compound & space group & case & method & remark & result \\
\hline
NbSiC$_{2}$ & P6$_{3}$mc & neutral silicon vacancy (V$_{\mathrm{Si}}$), 32-atom cell, from the pure elements & GGA-PBEsol & - & E$_{f}$ 4.56 eV \\
C54 titanium digermanide & - & - & rev-vdW-DF2 & - & density of states N(E) averaged over approximately E$_{F}$ ± 0.2 eV 0.357 states/eV per atom \\
yttrium scandium aluminum nitride (YScAl$_{2}$N$_{4}$) & Cmmm & - & GGA-PBE & - & effective mass of electrons 0.26 m_0 \\
LaNi$_{4}$Al intermetallic & P$\bar{6}$m2 & cadmium replacing aluminum (Cd$_{\mathrm{Al}}$), 1 in 6 & r²SCAN & doubtful: it includes the strain energy of another functional's geometry & substitution energy 1.48 eV \\
HfNF & Pmn2$_{1}$ & (100) facet, 5.0 Å film & HSEsol & - & calculated band-gap energy 3.21 eV \\
gold copper antimonide (AuCuSb) & Pmm2 & - & WC & doubtful: it includes the strain energy of another functional's geometry & ΔH$_{f}$ 0.10 eV/atom \\
cubic Ag2O & Pn-3m & N substituting for O, 1 in 8 & GGA-PBEsol & doubtful & substitution energy 2.64 eV \\
TaW intermetallic & Cmmm & (100) facet, 11.1 Å film & GGA-PBEsol & - & density of states N(E) averaged over approximately E$_{F}$ ± 0.2 eV 1.068 states/eV per atom \\
cadmium dichloride & - & neutral cadmium vacancy (V$_{\mathrm{Cd}}$) in a sheet, 36-atom cell & HSEsol & - & calculated largest E$_{g}$ near the Fermi energy 4.823 eV; calculated energy separation between the highest filled and lowest empty states 0.229 eV; M$_{tot}$ per cell 2 Bohr magnetons; maximum local spin moment 0.214 Bohr magnetons \\
SnGe2 & P3m1 & (11-20) surface, 4.2 Å film, hydrogen-capped & GGA-PBE & - & E$_{vac}$ − E$_{VBM}$ 4.88 eV \\
C11b Pd$_{2}$Hf & - & yttrium replacing hafnium (Y$_{\mathrm{Hf}}$), under +2.4% of biaxial strain in the (001) plane, 11.1% Y & GGA-PBE & - & cell parameter a 3.510 Å; lattice parameter c 8.642 Å; doped-site bond distance d$_{avg}$, averaged over the 10 nearest neighbours 2.919 Å; volumetric strain based on volume per atom 0.776 % \\
B8 aluminium arsenide & - & neutral aluminum interstitial (Al$_{\mathrm{i}}$), 72-atom cell & GGA-PBE & - & density of states N(E) averaged over approximately E$_{F}$ ± 0.4 eV 0.161 states/eV per atom \\